DFT results

We ran GGA-PBEsol on HfWGaC (P-3m1) and found that its DOS near EF (about ±0.2 eV) is 0.345 states/eV per atom, its arithmetic mean of the Voigt and Reuss shear moduli is 116.2 GPa, its isotropic Young's modulus in the Voigt–Reuss–Hill (VRH) scheme is 288.2 GPa, its elastic constant C11 is 321.4 GPa, its elastic constant C12 is 109.8 GPa and its elastic constant C13 is 124.5 GPa.
We ran HSE on stannite-type CuMn2InSe4 (I-42m) (-2.25% biaxial strain in the (001) plane) (remark: without LO-TO splitting) and found that its highest-frequency Γ mode without LO–TO splitting is 230 cm⁻¹.
When Al₄NPSbAs (I4̄, tetragonal) is calculated with GGA-PBEsol, the calculated direct band gap is 1.102 eV.
We ran GGA-PBEsol on MoTiGeC₃ (P3m1, trigonal) (-0.8% biaxial strain in the (0001) plane) and found that its lowest optical phonon frequency at Γ (imaginary shown as negative) is 59.83 cm⁻¹.
We ran GGA-PBEsol on ordered W₀.₇₅Mo₀.₂₅Si₂ (P4/mmm, tetragonal) and found that its elastic constant C33 is 550.8 GPa, its elastic constant C44 is 209.4 GPa, its Poisson's ratio (Hill) is 0.168, its isotropic aggregate VP is 7.362 km s⁻¹, its polycrystalline transverse sound velocity is 4.652 km s⁻¹ and its elastic Debye temperature θD is 642.6 K.
We ran r2SCAN+SOC on InB₄As₂P₃ (R3m, rhombohedral) and found that its DOS near EF (about ±0.2 eV) is 0.170 states/eV per atom.
We ran r2SCAN+SOC on Ga₂ScLa (P4/mmm, tetragonal) (-0.5% uniaxial strain along [001]) and found that its atomic volume is 22.4 Å3/atom.
When Cu₂SiS₃ (Imm2, orthorhombic) is calculated with r²SCAN (remark: without LO-TO splitting), the highest-frequency Γ mode without LO–TO splitting is 557 cm⁻¹.
We ran GGA-PBEsol on InKCs₂Br₂Cl₂ (P2/m, monoclinic) and found that its atomic volume is 38.0 Å3/atom.
We ran PET-OMAD-S+D3(BJ) (machine-learned potential) on wurtzite-kesterite SnZnAg₂S₄ (remark: without LO-TO splitting) and found that its highest-frequency Γ mode without LO–TO splitting is 357 cm⁻¹.
When Mg2PbGeP4 (I-4) is calculated with GGA-PBEsol, the conduction-band effective mass is 0.37 m0.
We ran GGA-PBEsol on Sc2PdSi2 (P4/mbm) and found that its lowest optical phonon frequency at Γ (imaginary shown as negative) is 93.90 cm⁻¹, its phonon-limited basal-plane resistivity at 300 K is 54.93 μΩ-cm, its phonon resistivity ρph parallel to c at T = 300 K is 29.81 μΩ-cm, its EPC constant λ is 0.308 and its electronic mean free path at T = 300 K is 5.373 nm.